Computed values

rearranged form of bare C54-TiSi2(001), after adsorbing 7.7 H per nm², 1.57 nm² slab cell | r²SCAN+rVV10 (remark: a rebuilt layer, which a real surface needn't reach; from a provisional projection) | mean ICOHP of the intact back bonds to Si, Ti before the modification (surface Si bonded to 1 H of the added atoms) -2.45 eV | mean ICOHP of the intact back bonds to Si, Ti after the modification (surface Si bonded to 1 H of the added atoms) -2.04 eV